Simulation summary

[the study of doping limits (r2SCAN+rVV10, against HSE06's band edges)] CsTmCdSe3 (Cmcm): n-type Fermi-level limit below EC = 0.89 eV, p-type pinning level E_pin − E_VBM = 0.02 eV
[the study of doping limits (r2SCAN, against HSE06's band edges)] NaBC (P6_3/mmc): n-type Fermi-level limit below EC = 0.87 eV, p-type pinning level E_pin − E_VBM = -0.23 eV, max(n-type doping limit below CBM, p-type doping limit above VBM) = 0.87 eV
[the study of doping limits (r2SCAN, against HSE06's band edges)] NaGeSiN3 (Cm): n-type Fermi-level limit below EC = 0.81 eV, p-type pinning level E_pin − E_VBM = 0.58 eV
[the study of doping limits (r2SCAN, against HSE06's band edges)] Ho2Pt2O7 pyrochlore: n-type Fermi-level limit below EC = 0.16 eV, p-type pinning level E_pin − E_VBM = -0.77 eV